First-principles data

LDA gives Hf2GeSb3 [P-4m2, #115] a formation energy of -0.50 eV/atom. SevenNet-l3i5 (machine-learned potential) gives BaHfPb2O6 [P4mm, #99] (remark: doubtful: it relaxed to a cell whose proportions differ from the given one's by over 8%) a formation energy of -2.11 eV/atom. r²SCAN predicts that ordered AlSb0.25As0.75 [P21, #4] has a formation energy of -0.35 eV/atom. MS0 gives TaNi6Cd [P4/mmm, #123] (remark: doubtful: it includes the strain energy of another functional's geometry) a formation energy of -0.11 eV/atom. PET-MAD-S 1.6 (machine-learned potential) predicts that CsRbLi2Se2 [P4mm, #99] has a formation energy of -1.39 eV/atom. AM05 gives Sc3Co6CdIn2 [C2/m, #12] (remark: doubtful: it includes the strain energy of another functional's geometry) a formation energy of -0.16 eV/atom. LDA predicts that Rb3YBr6 [R-3, #148] has a formation energy of -2.10 eV/atom. SevenNet-l3i5 (machine-learned potential) predicts that CdYAl4 [Immm, #71] has a formation energy of -0.25 eV/atom.